Simulation summary

* zinc-blende GaAs (F-43m), Ga on As's site next to Te on As's site, charge 0, spin 1/2, about Cs symmetry, nucleus: As with 4 Ga at 2.45 to 2.46 Å, 4.1 Å from the atom with the most spin, mean of 2 alike: DD-PBE0 on HSE06 geometries quadrupole coupling constant e²qQ/h of ⁷⁵As 11.0 MHz, Voronoi atomic spin population ρ 0.037 electrons